DFT results

- RhZn in Pm3̄m, no. 221, spin-orbit: if heavy: phonons alone in r²SCAN, at 300 K intrinsic (phonon-limited) resistivity ρ at 300 K 4.70 μΩ·cm, electron mean free path λ at 300 K (r2SCAN, with any SOC correction) 17.2 nm